First-principles data

According to GGA-PBE, PdNiZnAg in Cm has a ⟨dNN⟩ (Zn site, 12-fold coordination) of 2.747 Å.